Task: estimate the rVV10 result for WVS3Te [P3m1].
Answer: minimum optical phonon frequency ω_min at the Γ point (imaginary modes negative) 29.09 cm⁻¹

Task: estimate the HSE06 result for Hf2 V1 [P4/nmm, no. 129].
Answer: cell volume per atom 19.7 Å^3/atom

Task: estimate the PBEsol result for Ge2 Se5 Sn4 Te1 [P3m1, no. 156] (-1.5% biaxial strain in the (11-20) plane, other dimensions held).
Answer: minimum optical phonon frequency ω_min at the Γ point (imaginary modes negative) 29.76 cm⁻¹

Task: estimate the DD-RSH-CAM result for Ca3 S4 Sr1 [P4/mmm, no. 123].
Answer: theoretical energy band gap 4.06 eV